First-principles data

| Formula | System | Method | Remark | Transition level above valence band of GaAs (0/-1) [eV] |
|---|---|---|---|---|
| a regular As-As bond with added NH near the interface of Al2O3 on As-terminated GaAs(001) | 1.0 Å into the GaAs from interface 1, the upper As-terminated (001) face of GaAs against Al2O3 | r²SCAN | one site in one model; one charge is only metastable; a lower structure may be missing; the passivant doesn't stay bonded at the defect; the defect moves or rebonds away from this site; includes a wider rearrangement of the stack; the same calculation in HSE06 missed its lab check | -0.23 |